Calculated properties

ReCuAl (P4/nmm), wavelength: 633, thickness: 10 / r2SCAN+rVV10, from the optical spectrum / Drude plasma frequency 4.26 eV
Rb2BeTiO4 (F-43m) / DFT-r2SCAN / net magnetization 0.0 μB per atom